Computed values

[DFT (r2SCAN)] cerium copper antimonide (Ce3Cu3Sb4) (space group I-43d), at T = 300 K: frequency below which heat is carried in 100 nm grains (50%) = 54 cm-1, frequency below which heat is carried in 100 nm grains (90%) = 122 cm-1
[DFT (r2SCAN)] orthorhombic La(CO3)(OH) (space group P2_12_12_1), at T = 300 K: frequency below which heat is carried in 100 nm grains (50%) = 56 cm-1, frequency below which heat is carried in 100 nm grains (90%) = 181 cm-1
[DFT (r2SCAN)] barium titanium tantalum oxide (Ba7Ti2Ta4O21) (space group R-3m), at T = 600 K: frequency below which heat is carried in 100 nm grains (50%) = 62 cm-1, frequency below which heat is carried in 100 nm grains (90%) = 331 cm-1
[r2SCAN+rVV10] lead palladium chloride (Pb2PdCl6) (space group P2_1/c), at T = 300 K: frequency below which heat is carried in 100 nm grains (50%) = 26 cm-1, frequency below which heat is carried in 100 nm grains (90%) = 93 cm-1